{"compound": "KInO2", "space_group": "R-3m", "method": "r²SCAN", "crystal density [g/cm3]": 5.331, "avg. NN distance r_NN [Å]": 2.344, "cell length a [Å]": 3.310, "unit-cell parameter c [Å]": 18.31, "average distance from the In site to its 6 nearest neighbors [Å]": 2.223}
{"compound": "LiCaZnF6", "space_group": "P312", "method": "r²SCAN", "crystal density [g/cm3]": 3.437, "avg. NN distance r_NN [Å]": 1.980, "cell length a [Å]": 5.065, "unit-cell parameter c [Å]": 4.923, "average distance from the Ca site to its 6 nearest neighbors [Å]": 2.276}
{"compound": "MoTiSi2", "space_group": "Immm, orthorhombic", "method": "PBEsol", "crystal density [g/cm3]": 5.895, "avg. NN distance r_NN [Å]": 2.530, "cell length a [Å]": 3.378, "b-axis length [Å]": 4.409, "unit-cell parameter c [Å]": 7.566, "average distance from the Mo site to its 12 nearest neighbors [Å]": 2.740}
{"compound": "ordered Zr0.25Ti1.75N", "space_group": "Imm2, orthorhombic", "method": "r²SCAN", "crystal density [g/cm3]": 5.226, "avg. NN distance r_NN [Å]": 2.070, "cell length a [Å]": 6.121, "b-axis length [Å]": 6.990, "unit-cell parameter c [Å]": 7.163, "mean Zr–neighbor distance (3 nearest neighbors) [Å]": 2.204}
{"compound": "HfN", "space_group": "P63/mmc, hexagonal", "method": "r²SCAN", "crystal density [g/cm3]": 13.89, "cell length a [Å]": 3.133, "average distance from the Hf site to its 6 nearest neighbors [Å]": 2.259, "measured": "HfN (NaCl type, Fm-3m): density 13.8 g/cm³ (X-ray density)"}
{"compound": "TlInS2", "space_group": "I4/mcm, tetragonal", "method": "PBEsol", "crystal density [g/cm3]": 6.317, "avg. NN distance r_NN [Å]": 2.641, "cell length a [Å]": 7.859, "unit-cell parameter c [Å]": 6.526, "average distance from the Tl site to its 4 nearest neighbors [Å]": 2.556}
{"compound": "BeRbK3P2", "space_group": "R3m, rhombohedral", "method": "r²SCAN", "crystal density [g/cm3]": 1.957, "avg. NN distance r_NN [Å]": 2.745, "cell length a [Å]": 5.663, "unit-cell parameter c [Å]": 25.09, "mean Rb–neighbor distance (4 nearest neighbors) [Å]": 3.411, "mean K–neighbor distance (4 nearest neighbors) [Å]": 3.404}
{"compound": "MgZnCdBeSe4", "space_group": "I-4", "method": "HSE06", "crystal density [g/cm3]": 4.670, "avg. NN distance r_NN [Å]": 2.370, "cell length a [Å]": 5.775, "unit-cell parameter c [Å]": 11.24, "average distance from the Be site to its 4 nearest neighbors [Å]": 2.252}
{"compound": "Hf6ZnAg5", "space_group": "Cmm2", "method": "r²SCAN", "crystal density [g/cm3]": 12.12, "avg. NN distance r_NN [Å]": 2.841, "cell length a [Å]": 4.812, "b-axis length [Å]": 14.44, "unit-cell parameter c [Å]": 6.607, "average distance from the Zn site to its 14 nearest neighbors [Å]": 3.073}
{"compound": "AuCs3O", "space_group": "Pm-3m, cubic", "method": "r²SCAN", "remark": "doubtful", "crystal density [g/cm3]": 5.169}
{"compound": "V3N", "space_group": "P6322, hexagonal", "method": "r²SCAN", "crystal density [g/cm3]": 6.099, "avg. NN distance r_NN [Å]": 1.958, "cell length a [Å]": 4.801, "unit-cell parameter c [Å]": 4.551, "average distance from the V site to its 2 nearest neighbors [Å]": 1.958, "measured": "V3N (hexagonal): density 5.98 g/cm³"}
{"compound": "Ag2Au4Y", "space_group": "I4/mmm, tetragonal", "method": "r²SCAN", "crystal density [g/cm3]": 13.40, "avg. NN distance r_NN [Å]": 2.804, "cell length a [Å]": 7.115, "unit-cell parameter c [Å]": 5.350, "average distance from the Y site to its 12 nearest neighbors [Å]": 3.236}